orthorhombic B<sub>3</sub>InN<sub>4</sub> in No. 44 | PET-MAD-S 1.6+D3(BJ) (machine-learned potential) | volume: 11.7 Å3/atom